vdW-DF run on RhIr3O8 [Cmmm] finished: lowest optical phonon at the zone centre (negative if imaginary) = 153.3 cm⁻¹